Simulation summary

Mo(C2H5)F3* dissociation into MoF3* and C2H5* on Mo(110) / harmonic transition-state theory on rev-vdW-DF2 (remark: this method missed its lab check on barriers) / log10 of the forward rate constant in s⁻¹ (200 °C) 8.3 / log10 of the forward rate constant in s⁻¹ (300 °C) 9.2 / log10 of the forward rate constant in s⁻¹ (400 °C) 9.8 / log10 of the backward rate constant in s⁻¹ (300 °C, per site at unit coverages) 6.5
dissociation step SiF3CH3(a) → CH3(a) + SiF3(a) on the Si-terminated (10-11) slab of hexagonal MoSi2 / harmonic transition-state theory on optB88-vdW//rev-vdW-DF2 (remark: the same calculation in rev-vdW-DF2 missed its lab check on barriers) / log10 of the forward rate constant in s⁻¹ (200 °C) -9.3 / log10 of the forward rate constant in s⁻¹ (300 °C) -5.7 / log10 of the forward rate constant in s⁻¹ (400 °C) -3.1 / log10 of the backward rate constant in s⁻¹ (300 °C, per site at unit coverages) -6.5 / log10 of the reaction probability per collision from the gas (300 °C) -18.0
the reaction Al(N(CH3)2)Br2* → Al(N(CH3)2)Br* + Br* on Al/Sc-terminated Al3Sc(111) / harmonic transition-state theory on rev-vdW-DF2 (remark: this method missed its lab check on barriers) / log10 of the forward rate constant in s⁻¹ (200 °C) 12.9 / log10 of the forward rate constant in s⁻¹ (300 °C) 12.9 / log10 of the forward rate constant in s⁻¹ (400 °C) 13.0 / log10 of the backward rate constant in s⁻¹ (300 °C, per site at unit coverages) 10.3 / log10 of the reaction probability per collision from the gas (300 °C) 0.0
formation of 2 carbon adatoms from surface-bound C2 on the rhodium (211) face / harmonic transition-state theory on r2SCAN+rVV10//rev-vdW-DF2 (remark: the same calculation in rev-vdW-DF2 missed its lab check on barriers; the slab's lower magnetic state isn't used) / log10 of the forward rate constant in s⁻¹ (200 °C) -2.7 / log10 of the forward rate constant in s⁻¹ (300 °C) 0.1 / log10 of the forward rate constant in s⁻¹ (400 °C) 2.0 / log10 of the backward rate constant in s⁻¹ (300 °C, per site at unit coverages) -6.4
CH3CH2OH* → CH3CH2O* + H* on Ir(111) precovered with 11.6 F/nm², surface cell area 1.03 nm² / harmonic transition-state theory on r2SCAN+rVV10//rev-vdW-DF2 (remark: the same calculation in rev-vdW-DF2 missed its lab check on clean surfaces' barriers) / log10 of the forward rate constant in s⁻¹ (200 °C) -3.2 / log10 of the forward rate constant in s⁻¹ (300 °C) -0.3 / log10 of the forward rate constant in s⁻¹ (400 °C) 1.7 / log10 of the backward rate constant in s⁻¹ (300 °C, per site at unit coverages) 5.8
H abstraction from Si2H6* forming SiH3SiH2* and H* on Ru(0001) functionalized with 1.9 acac per nm², 1.59 nm² cell, acac: acetylacetonate / harmonic transition-state theory on rev-vdW-DF2 (remark: this method missed its lab check on clean surfaces' barriers; an adsorbate has partly split; it may split as it lands) / log10 of the forward rate constant in s⁻¹ (200 °C) 13.0 / log10 of the forward rate constant in s⁻¹ (300 °C) 13.1 / log10 of the forward rate constant in s⁻¹ (400 °C) 13.1
the reaction CHCC* → CCC* + H* on Al/Co-terminated CoAl(110) / harmonic transition-state theory on rev-vdW-DF2 (remark: this method missed its lab check on barriers; the program warned about an electronic state) / log10 of the forward rate constant in s⁻¹ (200 °C) 7.2 / log10 of the forward rate constant in s⁻¹ (300 °C) 8.2 / log10 of the forward rate constant in s⁻¹ (400 °C) 9.0 / log10 of the backward rate constant in s⁻¹ (300 °C, per site at unit coverages) 5.8
the reaction MoOCl2* → MoOCl* + Cl* on Mo/N-terminated β-Mo2N(001) / harmonic transition-state theory on r2SCAN+rVV10//rev-vdW-DF2 (remark: the same calculation in rev-vdW-DF2 missed its lab check on barriers) / log10 of the forward rate constant in s⁻¹ (200 °C) 12.3 / log10 of the forward rate constant in s⁻¹ (300 °C) 12.4 / log10 of the forward rate constant in s⁻¹ (400 °C) 12.4 / log10 of the backward rate constant in s⁻¹ (300 °C, per site at unit coverages) 7.3
NH2_ads → NH_ads + H_ads on aluminum-terminated Al3Ta(110) / harmonic transition-state theory on r2SCAN+rVV10//rev-vdW-DF2 (remark: the same calculation in rev-vdW-DF2 missed its lab check on barriers) / log10 of the forward rate constant in s⁻¹ (200 °C) -1.4 / log10 of the forward rate constant in s⁻¹ (300 °C) 1.1 / log10 of the forward rate constant in s⁻¹ (400 °C) 2.9 / log10 of the backward rate constant in s⁻¹ (300 °C, per site at unit coverages) 3.5
the reaction CH3CH(CH2)NCHCNCCH2* → CH3CH(CH2)NCHCNC* + CH2* on Ni-terminated δ-Ni2Si(100) (axes b < a < c) / harmonic transition-state theory on rev-vdW-DF2 (remark: this method missed its lab check on barriers) / log10 of the forward rate constant in s⁻¹ (200 °C) -1.4 / log10 of the forward rate constant in s⁻¹ (300 °C) 1.1 / log10 of the forward rate constant in s⁻¹ (400 °C) 2.9 / log10 of the backward rate constant in s⁻¹ (300 °C, per site at unit coverages) 4.2
the reaction Ta(NH)Br3* + H* → Ta(NH)Br2* + HBr* on N-terminated ε-TaN(10-11) / harmonic transition-state theory on RPBE//rev-vdW-DF2 (remark: the path may rise further; only an estimate, as no saddle converged) / log10 of the forward rate constant in s⁻¹ (200 °C, per site at unit coverages) -25.9 / log10 of the forward rate constant in s⁻¹ (300 °C, per site at unit coverages) -18.6 / log10 of the forward rate constant in s⁻¹ (400 °C, per site at unit coverages) -13.4 / log10 of the backward rate constant in s⁻¹ (300 °C, per site at unit coverages) -8.2
the reaction Ti(NH)I4* → Ti(HI)NI3* on N/Ti-terminated TiN(100) / harmonic transition-state theory on r2SCAN+rVV10//rev-vdW-DF2 (remark: the same calculation in rev-vdW-DF2 missed its lab check on barriers; a much lower path may exist; only an estimate, as no saddle converged) / log10 of the forward rate constant in s⁻¹ (200 °C) -31.0 / log10 of the forward rate constant in s⁻¹ (300 °C) -23.3 / log10 of the forward rate constant in s⁻¹ (400 °C) -17.8 / log10 of the backward rate constant in s⁻¹ (300 °C) -12.9
decomposition of surface-bound CH3CH2OH to surface-bound CH2CH2OH and hydrogen adatom on Co(0001) / harmonic transition-state theory on r2SCAN+rVV10//rev-vdW-DF2 (remark: the same calculation in rev-vdW-DF2 missed its lab check on barriers) / log10 of the forward rate constant in s⁻¹ (200 °C) 3.4 / log10 of the forward rate constant in s⁻¹ (300 °C) 4.9 / log10 of the forward rate constant in s⁻¹ (400 °C) 5.9 / log10 of the backward rate constant in s⁻¹ (300 °C, per site at unit coverages) 5.2 / log10 of the reaction probability per collision from the gas (300 °C) -4.9
the reaction cyclo[CH2CH2CH2CHCH]* → cyclo[CH2CH2CHCHCH]* + H* on Si-terminated NbSi2(10-12) / harmonic transition-state theory on optB88-vdW//rev-vdW-DF2 (remark: the same calculation in rev-vdW-DF2 missed its lab check on barriers; the barrier may be too low, as DFT didn't follow the whole path) / log10 of the forward rate constant in s⁻¹ (200 °C) 5.2 / log10 of the forward rate constant in s⁻¹ (300 °C) 6.6 / log10 of the forward rate constant in s⁻¹ (400 °C) 7.5 / log10 of the backward rate constant in s⁻¹ (300 °C, per site at unit coverages) 5.9 / log10 of the reaction probability per collision from the gas (300 °C) -2.2
CH3CH2CH2C(a) → CH3CH2CHC(a) + H(a) on the (110) face of CsCl-prototype RuSi terminated by both Ru and Si / harmonic transition-state theory on r2SCAN+rVV10//rev-vdW-DF2 (remark: the same calculation in rev-vdW-DF2 missed its lab check on barriers) / log10 of the forward rate constant in s⁻¹ (200 °C) 10.9 / log10 of the forward rate constant in s⁻¹ (300 °C) 11.2 / log10 of the forward rate constant in s⁻¹ (400 °C) 11.4 / log10 of the backward rate constant in s⁻¹ (300 °C, per site at unit coverages) 9.2
cleavage of fluorine from surface-bound SiFCH3, with SiCH3 and F both staying adsorbed, on C54-TiSi2(111) terminated by silicon / harmonic transition-state theory on optB88-vdW//rev-vdW-DF2 (remark: the same calculation in rev-vdW-DF2 missed its lab check on barriers) / log10 of the forward rate constant in s⁻¹ (200 °C) 4.6 / log10 of the forward rate constant in s⁻¹ (300 °C) 6.0 / log10 of the forward rate constant in s⁻¹ (400 °C) 7.0 / log10 of the backward rate constant in s⁻¹ (300 °C, per site at unit coverages) 8.7
CH3C(CH)CH3* → CH3C(C)CH3* + H* step on the Al-terminated γ-TiAl(110) slab / harmonic transition-state theory on RPBE//rev-vdW-DF2 / log10 of the forward rate constant in s⁻¹ (200 °C) 10.2 / log10 of the forward rate constant in s⁻¹ (300 °C) 10.9 / log10 of the forward rate constant in s⁻¹ (400 °C) 11.3 / log10 of the backward rate constant in s⁻¹ (300 °C, per site at unit coverages) 6.1
reaction Ni(CH2CHCH2)(Cp)* → Ni(CH2CHCH2)* + (Cp)* on Ni/Si-terminated NiSi(111) precovered with 13.0 Si per nm², surface cell area 1.16 nm² / harmonic transition-state theory on rev-vdW-DF2 (remark: this method missed its lab check on clean surfaces' barriers; DFT didn't follow the whole path) / log10 of the forward rate constant in s⁻¹ (200 °C) 5.5 / log10 of the forward rate constant in s⁻¹ (300 °C) 7.0 / log10 of the forward rate constant in s⁻¹ (400 °C) 8.0 / log10 of the backward rate constant in s⁻¹ (300 °C, per site at unit coverages) -10.5 / log10 of the reaction probability per collision from the gas (300 °C) -5.8
the reaction AlCl2I* → AlCl2* + I* on Al/Ir-terminated IrAl(110) / harmonic transition-state theory on optB88-vdW//rev-vdW-DF2 (remark: the same calculation in rev-vdW-DF2 missed its lab check on barriers) / log10 of the forward rate constant in s⁻¹ (200 °C) 12.1 / log10 of the forward rate constant in s⁻¹ (300 °C) 12.2 / log10 of the forward rate constant in s⁻¹ (400 °C) 12.2 / log10 of the backward rate constant in s⁻¹ (300 °C, per site at unit coverages) 9.9 / log10 of the reaction probability per collision from the gas (300 °C) 0.0
reaction iPr-dad* → 2 CH3CH(CH3)NCH* on Ni(111), iPr-dad: 1,4-diisopropyl-1,4-diazabutadiene / harmonic transition-state theory on optB88-vdW//rev-vdW-DF2 (remark: the same calculation in rev-vdW-DF2 missed its lab check on barriers) / log10 of the forward rate constant in s⁻¹ (200 °C) 8.2 / log10 of the forward rate constant in s⁻¹ (300 °C) 9.1 / log10 of the forward rate constant in s⁻¹ (400 °C) 9.7 / log10 of the backward rate constant in s⁻¹ (300 °C, per site at unit coverages) 7.0 / log10 of the reaction probability per collision from the gas (300 °C) 0.0
reaction Cu(dmap)2* → Cu(dmap)* + dmap* on Al-terminated θ-CuAl2(001) precovered with 1.6 dmap per nm², 1.83 nm² cell, dmap: 1-dimethylamino-2-propoxide / harmonic transition-state theory on optB88-vdW//rev-vdW-DF2 (remark: the same calculation in rev-vdW-DF2 missed its lab check on clean surfaces' barriers; the layer rearranges into a higher form than its reference, and a lower one may exist; the surface itself rearranges; the barrier may be far too high, as the top wasn't joined to the reactant; no saddle, as the path falls straight to the products; may be too fast, as any rise to the separated fragments isn't counted) / log10 of the forward rate constant in s⁻¹ (200 °C) 4.1 / log10 of the forward rate constant in s⁻¹ (300 °C) 5.5 / log10 of the forward rate constant in s⁻¹ (400 °C) 6.4
surface reaction SiH4* + Cl* → SiH3* + HCl* on the Si-terminated Mo3Si(110) surface / harmonic transition-state theory on optB88-vdW//rev-vdW-DF2 (remark: the same calculation in rev-vdW-DF2 missed its lab check on barriers) / log10 of the forward rate constant in s⁻¹ (200 °C, per site at unit coverages) -0.1 / log10 of the forward rate constant in s⁻¹ (300 °C, per site at unit coverages) 2.3 / log10 of the forward rate constant in s⁻¹ (400 °C, per site at unit coverages) 4.0 / log10 of the backward rate constant in s⁻¹ (300 °C, per site at unit coverages) 10.1
reaction Al(iPr-amd)I* → Al(iPr-amd)* + I* on Al/Ni-terminated NiAl(110), iPr-amd: N,N'-diisopropylacetamidinate / harmonic transition-state theory on rev-vdW-DF2 (remark: this method missed its lab check on barriers; a bond is so stretched that an adsorbate may be little more than its pieces) / log10 of the forward rate constant in s⁻¹ (200 °C) 10.5 / log10 of the forward rate constant in s⁻¹ (300 °C) 10.8 / log10 of the forward rate constant in s⁻¹ (400 °C) 11.0
SiH3I_ads → SiH3_ads + I_ads on silicon-terminated NiSi2(111) / harmonic transition-state theory on optB88-vdW//rev-vdW-DF2 (remark: the same calculation in rev-vdW-DF2 missed its lab check on barriers) / log10 of the forward rate constant in s⁻¹ (200 °C) 8.2 / log10 of the forward rate constant in s⁻¹ (300 °C) 8.8 / log10 of the forward rate constant in s⁻¹ (400 °C) 9.3 / log10 of the backward rate constant in s⁻¹ (300 °C, per site at unit coverages) 0.1 / log10 of the reaction probability per collision from the gas (300 °C) -3.0
reaction CH3* → CH2* + H* on Si-terminated ZrSi2(021) (axes c < a < b) / harmonic transition-state theory on rev-vdW-DF2 (remark: this method missed its lab check on barriers) / log10 of the forward rate constant in s⁻¹ (200 °C) 3.0 / log10 of the forward rate constant in s⁻¹ (300 °C) 4.7 / log10 of the forward rate constant in s⁻¹ (400 °C) 5.9 / log10 of the backward rate constant in s⁻¹ (300 °C, per site at unit coverages) 6.6